Computed values

Q: What does PBE give for a neutral F vacancy in a sheet of CdF2 (cadmium fluoride) (36-atom supercell) (remark: doubtful)?
A: The work function Φ is 5.24 eV.

Q: What does PBE give for a (010)-oriented RbRu2Ge2 surface (No. 70) (thickness t = 8.0 Å)?
A: The ⟨d_NN⟩ is 2.604 Å, the slab thickness between the outermost nuclei is 6.635 Å and the shortest interatomic distance d_min is 2.383 Å.